First-principles data

When Na4LiVCl8 (#65) is calculated with HSE06 hybrid DFT, the calculated smallest direct band-gap energy Eg,dir is 3.06 eV.
We ran r2SCAN meta-GGA on Hf4V2In5 (P2/m) and found that its N(EF) including spin-orbit coupling is 0.42 per eV per atom.
When Li2CdSiO4 (#62) is calculated with r2SCAN+SOC, the spin-orbit-induced spin splitting in the valence band is 0.00 meV, the valence-band spin-splitting coefficient α is 0.00 eV Å, the SOC-induced conduction-band spin splitting is 0.00 meV and the spin-splitting strength α in the conduction band is 0.00 eV Å.
We ran r2SCAN meta-GGA on Ta2Co2RuIrZn2 (P-4m2) and found that its ⟨q_Bader⟩(Ta) is 1.35 e, its ⟨q_Bader⟩(Co) is -0.28 e, its ⟨q_Bader⟩(Ru) is -1.07 e, its ⟨q_Bader⟩(Ir) is -1.55 e and its ⟨q_Bader⟩(Zn) is 0.25 e.